| formula | space group | system | expt. | theory | remark | conduction-band effective mass [m0] |
|---|---|---|---|---|---|---|
| C2HgN2Se2 | C2/m | - | - | r2SCAN+D3(BJ) | - | 0.71 |
| LaOBr | P4/nmm | - | - | HSE06+D3 | - | 0.55 |
| wurtzite BP | P63mc | shear strain of +4.5% between the [1-100] and [11-20] directions | unstrained BP (zincblende, F-43m): electron mass 0.67 m_e (300 K) | HSE06 | - | 0.30 |
| Hf4Ni4TlInSb2 | I-4 | - | - | PBEsol | doubtful | 0.46 |
| CaSn2Te3 | P-3m1 | biaxially strained by -2% in the (0001) plane | - | GLLB-SC | - | 0.19 |
| pyrite-type SiN2 | - | +1.2% strain applied along the [001] axis | - | HSE06 | - | 0.60 |
| Hf2S3Se | - | sheet | - | r²SCAN | - | 0.42 |
| Y4SiO8 | C2/m | at p = 1.5 GPa | - | r²SCAN | - | 0.57 |
| C4H24Cl2N8NiO8Se4 | P-1 | using the C4H24Cl2N8NiO8S4 cell parameters | - | rVV10 | doubtful | 2.76 |
| AgZn2GaTe4 | I-42m | - | - | PBEsol | - | 0.06 |
| YVO4 | I41/amd | biaxially strained by +2% in the (100) plane | - | SCAN+rVV10 | - | 1.17 |
| C20H14S2 | P21/c | at p = 1 GPa | - | TASK | - | 2.85 |
| Cs2TlCl3 | Immm | - | - | PBEsol | - | 0.67 |
| LaCN2Cl | P21/m | - | - | vdW-DF | - | 3.74 |
| Cs2NbO3F | I4mm | using the Rb2NbO3F cell parameters | - | PBEsol | doubtful | 0.42 |
| Pb5CdS3Te3 | P3m1 | - | - | r²SCAN | - | 0.28 |
| Sn3Pt2S10 | P-3m1 | - | - | r2SCAN+D3(BJ) | - | 0.70 |
| C2H6Hg | P21/c | at p = 0.5 GPa | - | MS0 | doubtful | 1.46 |
| demicheleite-(Br) (BiSBr) | Pnma | - | - | r2SCAN+D4 | - | 0.43 |
| Ba3MoO6 | C2/m | shear strain of +2.25% between the [100] and [010] directions | - | PBEsol | - | 0.80 |
| CaTa2Sb2O11 | Cm | - | - | r²SCAN | - | 0.51 |
| CsBe4As3 | P4/mmm | -3% strain applied along the [001] axis | - | HSE06 | - | 0.33 |
| B2PAs | I-42d | +1.6% uniaxial strain along [001], other dimensions held | - | GFN1-xTB (tight binding) | - | 0.40 |
| C10H11NTe | P-1 | at p = 2 GPa | - | LDA | - | 1.67 |